Calculated properties

In experiments on BaO (Fm-3m), the band gap is 4.2 eV (single crystal). Within mBJ, NiAs-type barium oxide (P6_3/mmc) is found to have a mBJ-calculated energy gap Eg of 3.85 eV.